DFT results

Task: estimate the r2SCAN result for ZrRhPdAu (Pmmm) (remark: metallic, and in good metals electrons carry most of the heat).
Answer: bulk over shear modulus 2.24, longitudinal sound speed 4.98 km/s, transverse sound speed 2.64 km/s, mean sound speed 2.95 km/s, Debye temperature 346 K and minimum lattice thermal conductivity 0.89 W/(m K)

Task: estimate the r2SCAN result for Ti6PdBi (Pm-3) (remark: metallic, and in good metals electrons carry most of the heat).
Answer: bulk over shear modulus 1.84, longitudinal sound speed 5.29 km/s, transverse sound speed 2.97 km/s, mean sound speed 3.31 km/s, Debye temperature 381 K and minimum lattice thermal conductivity 0.94 W/(m K)

Q: What does r2SCAN give for HfTi2Pd4Sb4 (I-42m)?
A: The bulk over shear modulus is 2.78, the longitudinal sound speed is 4.55 km/s, the transverse sound speed is 2.24 km/s, the mean sound speed is 2.52 km/s, the Debye temperature is 269 K and the minimum lattice thermal conductivity is 0.65 W/(m K).

Q: What does r2SCAN give for allabogdanite (Fe2P) (remark: metallic, and in good metals electrons carry most of the heat)?
A: The bulk over shear modulus is 2.01, the longitudinal sound speed is 7.04 km/s, the transverse sound speed is 3.85 km/s, the mean sound speed is 4.29 km/s, the Debye temperature is 573 K and the minimum lattice thermal conductivity is 1.6 W/(m K).

Task: estimate the r2SCAN+rVV10 result for ZrSnTe3 (Pnma).
Answer: bulk over shear modulus 1.63, longitudinal sound speed 2.67 km/s, transverse sound speed 1.55 km/s, mean sound speed 1.72 km/s, Debye temperature 160 K and minimum lattice thermal conductivity 0.31 W/(m K)

Task: estimate the r2SCAN result for Co7NiP4 (Pm).
Answer: bulk over shear modulus 2.22, longitudinal sound speed 6.65 km/s, transverse sound speed 3.53 km/s, mean sound speed 3.94 km/s, Debye temperature 534 K and minimum lattice thermal conductivity 1.6 W/(m K)

Q: What does r2SCAN give for Pd5Si (C2/m) (remark: metallic, and in good metals electrons carry most of the heat)?
A: The bulk over shear modulus is 3.78, the longitudinal sound speed is 4.73 km/s, the transverse sound speed is 2.09 km/s, the mean sound speed is 2.36 km/s, the Debye temperature is 288 K and the minimum lattice thermal conductivity is 0.83 W/(m K).

Task: estimate the r2SCAN+rVV10 result for downeyite (SeO2).
Answer: bulk over shear modulus 2.15, longitudinal sound speed 3.47 km/s, transverse sound speed 1.86 km/s, mean sound speed 2.07 km/s, Debye temperature 253 K and minimum lattice thermal conductivity 0.67 W/(m K)